Simulation summary

When Ca5MgCu2 (space group Immm) is calculated with r2SCAN, the magnitude of the Cu quadrupole coupling constant is 5.65 MHz and the highest ν_NQR(Cu) is 2.95 MHz. When Cu₂HgI₃Br (space group Cm) is calculated with r²SCAN+rVV10, the magnitude of the Br quadrupole coupling constant is 144 MHz and the highest ν_NQR(Br) is 75.0 MHz. When MgVPt₂ (space group P4/mmm) is calculated with r2SCAN, the magnitude of the V quadrupole coupling constant is 4.43 MHz and the highest ν_NQR(V) is 0.947 MHz. When ZrTaCu₂Ge₄ (space group P4mm) is calculated with r2SCAN, the magnitude of the Ta quadrupole coupling constant is 747 MHz, the highest ν_NQR(Ta) is 160 MHz, the main component V_zz of the EFG tensor at Cu is 1.81 ×10²¹ V/m², the Cu-site field-gradient asymmetry parameter is 0.01, the magnitude of the Cu quadrupole coupling constant is 9.63 MHz and the highest ν_NQR(Cu) is 4.81 MHz. We ran r2SCAN on SrAg₂InS₄ (space group I4̄2m) and found that its magnitude of the S quadrupole coupling constant is 18.1 MHz and its highest ν_NQR(S) is 9.13 MHz. When ScZrPd₃ (space group C2/m) is calculated with r2SCAN, the magnitude of the Zr quadrupole coupling constant is 13.7 MHz and the highest ν_NQR(Zr) is 4.09 MHz. When Ca₂Rh₄GaSn₃ (space group P4̄m2) is calculated with r2SCAN, the magnitude of the Ga quadrupole coupling constant is 3.44 MHz and the highest ν_NQR(Ga) is 1.72 MHz. We ran r2SCAN on Y10RuAl3 (space group P63/mmc) and found that its magnitude of the Al quadrupole coupling constant is 5.07 MHz and its highest ν_NQR(Al) is 1.40 MHz. We ran r2SCAN on vlodavetsite (Ca₂Al(SO₄)₂ClF₂·4H₂O) and found that its magnitude of the Al quadrupole coupling constant is 4.00 MHz, its highest ν_NQR(Al) is 1.20 MHz, its main component V_zz of the EFG tensor at H is 3.45 ×10²¹ V/m², its H-site field-gradient asymmetry parameter is 0.13, its magnitude of the H quadrupole coupling constant is 0.238 MHz and its highest ν_NQR(H) is 0.186 MHz. When Sr₆Bi₂AsSe (space group P2₁/c) is calculated with r²SCAN+rVV10, the magnitude of the As quadrupole coupling constant is 39.2 MHz, the highest ν_NQR(As) is 22.0 MHz, the main component V_zz of the EFG tensor at Se is -4.55 ×10²¹ V/m² and the Se-site field-gradient asymmetry parameter is 0.83. We ran r²SCAN+rVV10 on Y6GaBi2 (space group P-62m) and found that its magnitude of the Bi quadrupole coupling constant is 6.38 MHz and its highest ν_NQR(Bi) is 1.06 MHz. When Zr2NiZn (space group P4/mmm) is calculated with r2SCAN, the magnitude of the Ni quadrupole coupling constant is 4.42 MHz, the highest ν_NQR(Ni) is 2.21 MHz, the main component V_zz of the EFG tensor at Zn is 0.55 ×10²¹ V/m², the Zn-site field-gradient asymmetry parameter is 0.00, the magnitude of the Zn quadrupole coupling constant is 1.63 MHz and the highest ν_NQR(Zn) is 0.490 MHz.